Simulation summary

Within PBEsol, YScN<sub>2</sub> in C2 ((010) plane strained biaxially by +2%, remaining dimensions unchanged) is found to have an energy relative to the unstrained structure of 13.78 meV/atom and a half-trace of the in-plane stress tensor (compression negative) of 8.490 GPa. InCdCrBr<sub>6</sub> in P312 was studied in LDA (remark: doubtful), where its hole effective mass m<sub>h</sub>* harmonically averaged over directions equals 1.413 m_0. CrPt in P4/mmm (uniaxial strain ε = -1% along [001]) was studied in r²SCAN, where its net magnetization equals 0.00 μ_B/atom. Ni2P in I4/mcm was studied in MACE-MPA-0 (machine-learned potential), where its E<sub>f</sub> equals -0.30 eV atom⁻¹. In experiments on Ni2P (P-62m), the formation enthalpy is -44 kcal/mol (298 K). CsCl-type CoSi in Pm-3m was studied in r2SCAN+SOC, where its maximum local spin moment equals 0.939 μ_B and its maximum absolute site-resolved orbital moment m<sub>orb</sub> equals 0.017 μ_B. Within HISS, hcp Nb is found to have a theoretical energy gap of 0.00 eV. In the lab, Nb (Im-3m) shows a band gap of 0 eV (a metal, no gap). Within B3PW91, PbMg<sub>2</sub>Se<sub>2</sub>Te in Immm (uniaxial strain ε = +1.5% along [001]) is found to have a theoretical direct gap E<sub>g</sub>,dir of 2.113 eV. IF5 in Cmc21 (at 1 GPa) was studied in evGW0@PBEsol, where its theoretical direct gap E<sub>g</sub>,dir equals 9.014 eV. Within PBEsol+DMFT, CrMnGe in P6<sub>3</sub>/mmc is found to have a maximum PM-phase persistent d-shell moment of 1.068 μ_B, a maximum equal-time d-shell moment of 2.224 μ_B and a quasiparticle mass enhancement of 2.112. Within SevenNet-0 (machine-learned potential), Sr<sub>3</sub>Al<sub>2</sub>O<sub>6</sub> in I4/mmm is found to have a K<sub>0</sub> of 117 GPa. Ti<sub>2</sub>Ir<sub>2</sub>In in P4/mbm was studied in PBEsol, where its E<sub>f</sub> equals -0.66 eV atom⁻¹. Within r²SCAN, Ti<sub>2</sub>MnIn in P4/mmm is found to have a density of states within about 0.2 eV of the Fermi energy of 0.417 states/eV per atom and a Fermi-surface average of v<sub>F</sub> of 2.586 10⁵ m/s. Within r²SCAN, BaPbAl4S8 in P422 (-1.5% biaxial strain in the (100) plane) is found to have an atomic volume of 24.0 Å3/atom. Within r²SCAN, NbIrCoCu in F-43m is found to have an E<sub>f</sub> of -0.17 eV atom⁻¹. C<sub>5</sub>H<sub>5</sub>ClISb in P2<sub>1</sub>/m was studied in rVV10, where its atomic volume equals 16.9 Å3/atom. Mg<sub>2</sub>AlSbN<sub>4</sub> in Pmn2<sub>1</sub> (uniaxially strained by +1.5% along [001], zero transverse strain) was studied in PBEsol, where its theoretical energy gap equals 1.55 eV.